Computed values

With r2SCAN meta-GGA, we obtain for AgBS<sub>2</sub> (No. 122) a volume per atom of 16.1 A^3/atom.
Calculations on HfIr12In3B2 (P-4m2) with r2SCAN meta-GGA yield a volume per atom of 14.6 A^3/atom.
Calculations on AgCuPdO<sub>2</sub> (No. 3) with r2SCAN meta-GGA yield a volume per atom of 13.3 A^3/atom.
With r²SCAN+rVV10, we obtain for AuF3 (P-1) (no spin) a volume per atom of 13.7 A^3/atom.
Calculations on Cu<sub>3</sub>MnScHfO<sub>6</sub> (No. 182) with r²SCAN+U yield a volume per atom of 13.0 A^3/atom.
With r²SCAN+rVV10, we obtain for LuNbO<sub>3</sub> (No. 61) a volume per atom of 12.2 A^3/atom.
Calculations on KCuHfS<sub>3</sub> (No. 63) with r2SCAN meta-GGA yield a volume per atom of 21.3 A^3/atom.
With r²SCAN+rVV10, we obtain for FeGeS<sub>2</sub> (No. 11) a volume per atom of 21.0 A^3/atom.
Calculations on MgAl<sub>2</sub>SiO<sub>6</sub> (No. 2) with r2SCAN meta-GGA yield a volume per atom of 9.7 A^3/atom.
Calculations on La<sub>2</sub>BiCoTiN<sub>3</sub> (No. 129) with DFT (PBEsol) yield a volume per atom of 16.4 A^3/atom.
With r²SCAN+rVV10, we obtain for LaCu<sub>3</sub>Sb<sub>2</sub> (No. 12) a volume per atom of 20.3 A^3/atom.
Calculations on MnFeF6 (P-3) with r²SCAN+U yield a volume per atom of 15.0 A^3/atom.
Calculations on YHfSi (No. 129) with r2SCAN meta-GGA yield a volume per atom of 22.4 A^3/atom.
Calculations on TiRu2O7 (P21/c) with r²SCAN+rVV10 yield a volume per atom of 10.4 A^3/atom.
Calculations on CaZnSn<sub>2</sub> (No. 63) with r2SCAN meta-GGA yield a volume per atom of 25.7 A^3/atom.
Calculations on PtTi2O6 (P21/c) with r2SCAN meta-GGA yield a volume per atom of 10.5 A^3/atom.